Computed values

| Compound | Symmetry | Theory | Result |
|---|---|---|---|
| LaBa2NaF8 | I-4m2 | r²SCAN | zz component of the Na electric-field-gradient tensor in its principal axis system -0.146 ×10²¹ V/m²; sodium electric field gradient (EFG) asymmetry parameter 0.00; magnitude of the Na quadrupole coupling constant 0.366 MHz; highest zero-field quadrupole resonance frequency of the Na nuclei 0.183 MHz; zz component of the La electric-field-gradient tensor in its principal axis system -1.15 ×10²¹ V/m²; lanthanum electric field gradient (EFG) asymmetry parameter 0.00 |
| Ce2La2O7 | Fd-3m | r²SCAN | zz component of the La electric-field-gradient tensor in its principal axis system -12.1 ×10²¹ V/m²; lanthanum electric field gradient (EFG) asymmetry parameter 0.00; magnitude of the La quadrupole coupling constant 60.3 MHz; highest zero-field quadrupole resonance frequency of the La nuclei 12.9 MHz; zz component of the Ce electric-field-gradient tensor in its principal axis system 34.5 ×10²¹ V/m²; cerium electric field gradient (EFG) asymmetry parameter 0.00 |
| PtRh6V | P4/mmm | r²SCAN | zz component of the V electric-field-gradient tensor in its principal axis system -0.78 ×10²¹ V/m²; vanadium electric field gradient (EFG) asymmetry parameter 0.00; magnitude of the V quadrupole coupling constant 0.977 MHz; highest zero-field quadrupole resonance frequency of the V nuclei 0.209 MHz |
| FrAgAu2S2 | C2/m | r²SCAN+rVV10 | zz component of the Fr electric-field-gradient tensor in its principal axis system 13.6 ×10²¹ V/m²; francium electric field gradient (EFG) asymmetry parameter 0.90; zz component of the Ag electric-field-gradient tensor in its principal axis system -19.5 ×10²¹ V/m²; silver electric field gradient (EFG) asymmetry parameter 0.13; zz component of the S electric-field-gradient tensor in its principal axis system -4.52 ×10²¹ V/m²; sulfur electric field gradient (EFG) asymmetry parameter 0.22 |
| VNiPd14 | P4/mmm | r²SCAN | zz component of the V electric-field-gradient tensor in its principal axis system -1.59 ×10²¹ V/m²; vanadium electric field gradient (EFG) asymmetry parameter 0.00; magnitude of the V quadrupole coupling constant 2.00 MHz; highest zero-field quadrupole resonance frequency of the V nuclei 0.429 MHz; zz component of the Ni electric-field-gradient tensor in its principal axis system 8.06 ×10²¹ V/m²; nickel electric field gradient (EFG) asymmetry parameter 0.00 |
| InNaK2P2 | Ibam | r²SCAN+rVV10 | zz component of the K electric-field-gradient tensor in its principal axis system -1.20 ×10²¹ V/m²; potassium electric field gradient (EFG) asymmetry parameter 0.19; magnitude of the K quadrupole coupling constant 1.75 MHz; highest zero-field quadrupole resonance frequency of the K nuclei 0.883 MHz; zz component of the Na electric-field-gradient tensor in its principal axis system 0.84 ×10²¹ V/m²; sodium electric field gradient (EFG) asymmetry parameter 0.22 |
| Ga4Cu2Pd3 | C2/m | r²SCAN | zz component of the Cu electric-field-gradient tensor in its principal axis system 1.40 ×10²¹ V/m²; copper electric field gradient (EFG) asymmetry parameter 0.38; magnitude of the Cu quadrupole coupling constant 7.46 MHz; highest zero-field quadrupole resonance frequency of the Cu nuclei 3.82 MHz |
| MoBi2O6 | Cmce | r²SCAN | zz component of the Bi electric-field-gradient tensor in its principal axis system -34.7 ×10²¹ V/m²; bismuth electric field gradient (EFG) asymmetry parameter 0.15; magnitude of the Bi quadrupole coupling constant 354 MHz; highest zero-field quadrupole resonance frequency of the Bi nuclei 58.9 MHz; zz component of the Mo electric-field-gradient tensor in its principal axis system -14.6 ×10²¹ V/m²; molybdenum electric field gradient (EFG) asymmetry parameter 0.16 |
| ZnAu3Mg | P2_1/m | r²SCAN | zz component of the Mg electric-field-gradient tensor in its principal axis system 0.31 ×10²¹ V/m²; magnesium electric field gradient (EFG) asymmetry parameter 0.16; magnitude of the Mg quadrupole coupling constant 1.47 MHz; highest zero-field quadrupole resonance frequency of the Mg nuclei 0.439 MHz; zz component of the Zn electric-field-gradient tensor in its principal axis system 1.11 ×10²¹ V/m²; zinc electric field gradient (EFG) asymmetry parameter 0.30 |
| KNa2UBr6 | R3 | r²SCAN+U | zz component of the K electric-field-gradient tensor in its principal axis system 0.60 ×10²¹ V/m²; potassium electric field gradient (EFG) asymmetry parameter 0.00; magnitude of the K quadrupole coupling constant 0.879 MHz; highest zero-field quadrupole resonance frequency of the K nuclei 0.440 MHz |
| Sn2BaS4 | Pnma | r²SCAN+rVV10 | zz component of the Ba electric-field-gradient tensor in its principal axis system 6.50 ×10²¹ V/m²; barium electric field gradient (EFG) asymmetry parameter 0.00; magnitude of the Ba quadrupole coupling constant 37.1 MHz; highest zero-field quadrupole resonance frequency of the Ba nuclei 18.6 MHz |
| Pt3Ni | C2/m | r²SCAN | zz component of the Ni electric-field-gradient tensor in its principal axis system 2.77 ×10²¹ V/m²; nickel electric field gradient (EFG) asymmetry parameter 0.06; magnitude of the Ni quadrupole coupling constant 10.9 MHz; highest zero-field quadrupole resonance frequency of the Ni nuclei 5.44 MHz |